r²SCAN run on amorphous In-Ga oxide (In:Ga = 3:1), O atom (bonded to 2 In and 1 Ga; 3.01 Å from the defect) at an O vacancy (charge +2; the missing O was bonded to 3 In and 1 Ga; nearest metals In at 2.4 Å, In at 2.4 Å, In at 2.7 Å, Ga at 3.0 Å and Ga at 3.5 Å) (remark: such values missed their lab check; a learned potential made the glass; includes a lasting rearrangement of the glass) finished: quadrupole coupling C_Q of ¹⁷O = 5.19 MHz, field-gradient asymmetry η = 0.72
r²SCAN run on InGaZnO4 (amorphous, low density, 5.24 g/cm³), O atom (bonded to 2 In, 1 Ga and 1 Zn; 2.96 Å from the defect) at interstitial H (charge -1; as H on metal; nearest metals Zn at 1.7 Å, Zn at 1.8 Å, Zn at 2.9 Å, In at 3.0 Å and Ga at 3.6 Å) (remark: such values missed their lab check; a learned potential made the glass; usually not the lowest form at this charge; includes a lasting rearrangement of the glass; the sign means little, as η is near 1) finished: quadrupole coupling C_Q of ¹⁷O = -2.21 MHz, field-gradient asymmetry η = 0.98
r2SCAN with semicore states run on amorphous indium gallium zinc oxide with an atomic ratio of In:Ga:Zn = 2:1:2, O atom (bonded to 2 In, 1 Ga and 1 Zn at 1.89 to 2.18 Å), pristine, quenched model 1 (remark: such values missed their lab check; a learned potential made the glass) finished: quadrupole coupling C_Q of ¹⁷O = -1.42 MHz
HSE06 on r2SCAN geometries run on amorphous indium gallium zinc oxide with an atomic ratio of In:Ga:Zn = 2:1:1, O atom (bonded to 1 In, 1 Ga and 1 Zn; 3.50 Å from the defect) at interstitial H (charge +1; as a hydroxyl; nearest metals Zn at 2.4 Å, Ga at 2.5 Å, In at 2.6 Å, In at 2.7 Å and In at 2.7 Å) (remark: such values missed their lab check; a learned potential made the glass) finished: quadrupole coupling C_Q of ¹⁷O = 3.04 MHz
HSE06 on r2SCAN geometries run on amorphous indium gallium zinc oxide with an atomic ratio of In:Ga:Zn = 1:1:2, O atom (bonded to 2 In, 1 Ga and 1 Zn; 3.23 Å from the defect) at interstitial H (charge -1; as a hydroxyl; nearest metals Ga at 2.5 Å, In at 2.7 Å, Ga at 2.8 Å, In at 3.0 Å and Zn at 3.1 Å) (remark: such values missed their lab check; a learned potential made the glass; the structure isn't a minimum in HSE06; metals trap two of the electrons, and in HSE06 such forms are almost never as stable as charge +1; includes a lasting rearrangement of the glass) finished: quadrupole coupling C_Q of ¹⁷O = 1.04 MHz
LAK on r2SCAN geometries run on amorphous indium gallium zinc oxide with an atomic ratio of In:Ga:Zn = 5:1:3, O atom (bonded to 2 In and 2 Zn; 3.86 Å from the defect) at interstitial H (charge +1; as a hydroxyl; nearest metals Zn at 2.4 Å, In at 2.5 Å, In at 2.8 Å, In at 3.0 Å and In at 3.1 Å) (remark: such values missed their lab check; a learned potential made the glass) finished: quadrupole coupling C_Q of ¹⁷O = -1.24 MHz
HSE06 on r2SCAN geometries run on amorphous In-Ga-Zn oxide (In:Ga:Zn = 3:1:1), O atom (bonded to 3 In and 1 Zn; 2.79 Å from the defect) at an O vacancy (charge 0; the missing O was bonded to 3 In and 1 Ga; nearest metals Ga at 1.6 Å, In at 1.8 Å, In at 2.4 Å, In at 2.7 Å and In at 3.4 Å) (remark: such values missed their lab check; a learned potential made the glass) finished: quadrupole coupling C_Q of ¹⁷O = -3.94 MHz
r²SCAN run on amorphous In-Zn oxide (In:Zn = 1:2), O atom (bonded to 1 In and 3 Zn at 1.95 to 2.13 Å), defect-free, quenched sample 1 (remark: such values missed their lab check; a learned potential made the glass) finished: quadrupole coupling C_Q of ¹⁷O = 2.09 MHz, field-gradient asymmetry η = 0.38